BiRuS (space group P2$_1$/c) | r2SCAN | RMS displacement per Cartesian direction of S atoms at 0 K: 4.4 pm | RMS displacement per Cartesian direction of S atoms at 300 K: 6.6 pm | RMS displacement per Cartesian direction of Ru atoms at 0 K: 3.1 pm | RMS displacement per Cartesian direction of Ru atoms at 300 K: 5.6 pm | RMS displacement per Cartesian direction of Bi atoms at 0 K: 2.9 pm | RMS displacement per Cartesian direction of Bi atoms at 300 K: 6.4 pm
Cs$_2$H$_6$TeO$_6$Cl$_2$ (space group P2$_1$/c), p-type carriers | HSE06+SOC (remark: The holes are so heavy that they may hop rather than move in bands, which the calculation assumes) | Seebeck coefficient at 900 K and a carrier concentration of 1e+18 cm⁻³: 841 μV K⁻¹ | Seebeck coefficient at 900 K and a carrier concentration of 1e+19 cm⁻³: 643 μV K⁻¹ | Seebeck coefficient at 900 K and a carrier concentration of 1e+20 cm⁻³: 444 μV K⁻¹ | Seebeck coefficient at 900 K and a carrier concentration of 1e+21 cm⁻³: 245 μV K⁻¹